DFT results

Calculations on KTeOF$_3$ [P4$_2$/n, tetragonal] with r2SCAN meta-GGA yield a proportion of the positive part of the thermal expansion coefficient α at room temperature cancelled by phonons with Grüneisen parameter γ < 0, from the r2SCAN functional of 1 % and an Eα² at room temperature (Young's modulus E, mean linear CTE α from r2SCAN) of 32.6 J/(m³ K²). With r2SCAN meta-GGA, we obtain for Sc$_2$Cr$_3$O$_{12}$ (scandium chromate) [Ia$\bar{3}$d, cubic] a proportion of the positive part of the thermal expansion coefficient α at room temperature cancelled by phonons with Grüneisen parameter γ < 0, from the r2SCAN functional of 18 %.